single Ti atom on freestanding pristine monolayer 1H-MoTe<sub>2</sub>, at the transition state for passing through
functional: r2SCAN+rVV10
deformation energy of the sheet: 3.17 eV